Calculated properties

CdS (F-43m), 1/2[1-10](111) slip, in the glide set by r2SCAN (remark: not checked against measurements) -> unstable stacking fault energy γ_usf with relaxation only normal to the slip plane 2148 mJ/m², u_max/u_slip on the γ-line, with relaxation only perpendicular to the slip plane 0.5, ideal shear strength (atoms relaxed only normal to the slip plane) 18.83 GPa
SiC (P63mc), slip by 1/3[2-1-10] on (0001), 4H polytype, in the shuffle set, with 2×10²⁰ free holes per cm³ by HSE06 on r²SCAN geometries (remark: not checked against measurements) -> unstable stacking fault energy γ_usf with relaxation only normal to the slip plane 4337 mJ/m²
AlN (P63mc), 1/3[-12-10](10-10) slip, between atomic planes 1.79 Å apart, with 10×10²⁰ free electrons per cm³ by HSE06 on r²SCAN geometries (remark: not checked against measurements) -> unstable stacking fault energy γ_usf with relaxation only normal to the slip plane 2645 mJ/m²
CoAl (Pm-3m), 1/2[11-1](112) slip by PBEsol on r²SCAN geometries (remark: not checked against measurements) -> unstable stacking fault energy γ_usf with relaxation only normal to the slip plane 1433 mJ/m², γ-surface energy at the full slip vector, atoms relaxed only perpendicular to the slip plane 1486 mJ/m²
GaSb (F-43m), 1/6[11-2](111) slip, in the glide set, with 10×10²⁰ free electrons per cm³ by LDA on r²SCAN geometries (remark: not checked against measurements) -> unstable stacking fault energy γ_usf with relaxation only normal to the slip plane 1127 mJ/m², γ-surface energy at the full slip vector, atoms relaxed only perpendicular to the slip plane 38.5 mJ/m²
RhAl (Pm-3m), 1/2[1-11](110) slip, under 2% tensile biaxial strain in the plane by LDA on r²SCAN geometries (remark: not checked against measurements; the energy rises all the way to the end) -> unstable stacking fault energy γ_usf with relaxation only normal to the slip plane 1461 mJ/m²
NiSi2 (Fm-3m), glide by [100] on the (001) slip plane, between atomic planes 1.39 Å apart, under 3% tensile strain along the plane's normal, counting the work against that constant stress by RPBE on r²SCAN geometries (remark: not checked against measurements) -> unstable stacking fault energy γ_usf with relaxation only normal to the slip plane 1317 mJ/m²
InAs (F-43m), 1/2[1-10](111) slip, in the shuffle set, under 2% tensile biaxial strain in the plane by PBEsol on r²SCAN geometries (remark: not checked against measurements) -> γ_usf, relaxed parallel as well as perpendicular to the slip plane 703 mJ/m²
ZrN (Fm-3m), 1/2[1-10](111) slip by LDA on r²SCAN geometries (remark: not checked against measurements) -> γ_usf, relaxed parallel as well as perpendicular to the slip plane 1688 mJ/m²
Ag3Sn (Pmmn), glide by [001] on the (010) slip plane, between atomic planes 2.40 Å apart, axes b < c < a by PBEsol on r²SCAN geometries (remark: not checked against measurements) -> unstable stacking fault energy γ_usf with relaxation only normal to the slip plane 572 mJ/m²
TaC (Fm-3m), 1/2[110](001) slip by PBEsol on r²SCAN geometries (remark: not checked against measurements) -> unstable stacking fault energy γ_usf with relaxation only normal to the slip plane 2523 mJ/m²
WSi2 (I4/mmm), glide by [100] on the (010) slip plane, between atomic planes 1.61 Å apart by PBEsol on r²SCAN geometries (remark: not checked against measurements) -> unstable stacking fault energy γ_usf with relaxation only normal to the slip plane 2479 mJ/m²
SnO2 (P42/mnm), glide by [001] on the (010) slip plane, between atomic planes 0.92 Å apart by r2SCAN (remark: not checked against measurements) -> unstable stacking fault energy γ_usf with relaxation only normal to the slip plane 3369 mJ/m², u_max/u_slip on the γ-line, with relaxation only perpendicular to the slip plane 0.5, ideal shear strength (atoms relaxed only normal to the slip plane) 33.89 GPa
PbSe (Fm-3m), 1/2[1-10](110) slip by r2SCAN (remark: not checked against measurements; the crystal is soft or unstable, so it depends on the cell's height) -> unstable stacking fault energy γ_usf with relaxation only normal to the slip plane 355 mJ/m², u_max/u_slip on the γ-line, with relaxation only perpendicular to the slip plane 0.5, ideal shear strength (atoms relaxed only normal to the slip plane) 3.35 GPa
GaAs (F-43m), slip by 1/2[1-10] on (111), in the shuffle set, with 2×10²⁰ free holes per cm³ by LDA on r²SCAN geometries (remark: not checked against measurements) -> γ_usf, relaxed parallel as well as perpendicular to the slip plane 1097 mJ/m²
Mo (Im-3m), 1/2[11-1](112) slip by PBEsol on r²SCAN geometries (remark: not checked against measurements) -> unstable stacking fault energy γ_usf with relaxation only normal to the slip plane 1525 mJ/m²
CoSi2 (Fm-3m), slip by 1/2[1-10] on (111), between atomic planes 1.49 Å apart, under 2% compressive biaxial strain in the plane by r2SCAN (remark: not checked against measurements) -> γ_usf, relaxed parallel as well as perpendicular to the slip plane 1832 mJ/m², u_max/u_slip on the γ-line, relaxed both normal to the plane and sideways 0.5
C (Fd-3m), 1/6[11-2](111) slip, in the glide set, beside an intrinsic fault, as in twinning by PBEsol on r²SCAN geometries (remark: not checked against measurements) -> unstable stacking-fault energy with the perfect crystal as zero, atoms relaxed only normal to the slip plane 5720 mJ/m², GSFE at full slip relative to the perfect crystal, out-of-plane relaxation only 203 mJ/m²
NbP (I41md), glide by [010] on the (001) slip plane, between atomic planes 1.91 Å apart by LDA on r²SCAN geometries (remark: not checked against measurements) -> unstable stacking fault energy γ_usf with relaxation only normal to the slip plane 2173 mJ/m²
GeO2 (P42/mnm), slip by [10-1] on (101), between atomic planes 0.74 Å apart by PBEsol on r²SCAN geometries (remark: not checked against measurements) -> γ_usf, relaxed parallel as well as perpendicular to the slip plane 2806 mJ/m²
GaP (F-43m), 1/2[1-10](111) slip, in the shuffle set, under 2% tensile biaxial strain in the plane by PBEsol on r²SCAN geometries (remark: not checked against measurements) -> γ_usf, relaxed parallel as well as perpendicular to the slip plane 1305 mJ/m²
Zr (P63/mmc), 1/3[1-100](0001) slip, under 3% tensile strain along the plane's normal, counting the work against that constant stress by PBEsol on r²SCAN geometries (remark: not checked against measurements) -> unstable stacking fault energy γ_usf with relaxation only normal to the slip plane 244 mJ/m², γ-surface energy at the full slip vector, atoms relaxed only perpendicular to the slip plane 205 mJ/m²
ZnTe (F-43m), 1/2[1-10](111) slip, in the shuffle set, with 10×10²⁰ free holes per cm³ by LDA on r²SCAN geometries (remark: not checked against measurements) -> unstable stacking fault energy γ_usf with relaxation only normal to the slip plane 745 mJ/m²
AlAs (F-43m), 1/2[1-10](111) slip, in the shuffle set, with 10×10²⁰ free electrons per cm³ by HSE06 on r²SCAN geometries (remark: not checked against measurements) -> unstable stacking fault energy γ_usf with relaxation only normal to the slip plane 1039 mJ/m²
ZnSe (F-43m), 1/2[1-10](111) slip, in the shuffle set, under 2% tensile biaxial strain in the plane by r2SCAN (remark: not checked against measurements) -> γ_usf, relaxed parallel as well as perpendicular to the slip plane 785 mJ/m², u_max/u_slip on the γ-line, relaxed both normal to the plane and sideways 0.5
GaN (P63mc), slip by [0001] on (10-10), between atomic planes 1.84 Å apart by r2SCAN (remark: not checked against measurements; a relaxation didn't converge; the crystal came apart on this path, so it's no barrier to slip) -> unstable stacking fault energy γ_usf with relaxation only normal to the slip plane 4343 mJ/m², u_max/u_slip on the γ-line, with relaxation only perpendicular to the slip plane 0.44, ideal shear strength (atoms relaxed only normal to the slip plane) 36.81 GPa
Rh (Fm-3m), slip by 1/2[1-10] on (111) by LDA on r²SCAN geometries (remark: not checked against measurements) -> γ_usf, relaxed parallel as well as perpendicular to the slip plane 547 mJ/m²
BeO (P63mc), 1/3[-12-10](10-10) slip, between atomic planes 0.78 Å apart, between its closer planes by HSE06 on r²SCAN geometries (remark: not checked against measurements) -> γ_usf, relaxed parallel as well as perpendicular to the slip plane 2312 mJ/m²
AuSn (P63/mmc), 1/3[2-1-10](01-11) slip, between atomic planes 1.30 Å apart by r2SCAN (remark: not checked against measurements) -> γ_usf, relaxed parallel as well as perpendicular to the slip plane 349 mJ/m², u_max/u_slip on the γ-line, relaxed both normal to the plane and sideways 0.35
Ru (P63/mmc), slip by 1/3[-12-10] on (10-10), under 2% tensile biaxial strain in the plane by PBEsol on r²SCAN geometries (remark: not checked against measurements) -> γ_usf, relaxed parallel as well as perpendicular to the slip plane 1266 mJ/m²
NbSi2 (P6222), 1/3[11-20](0001) slip, between atomic planes 2.19 Å apart by PBEsol on r²SCAN geometries (remark: not checked against measurements) -> unstable stacking fault energy γ_usf with relaxation only normal to the slip plane 2101 mJ/m²
W (Pm-3n), glide by [100] on the (011) slip plane, between atomic planes 0.89 Å apart by RPBE on r²SCAN geometries (remark: not checked against measurements) -> unstable stacking fault energy γ_usf with relaxation only normal to the slip plane 2674 mJ/m²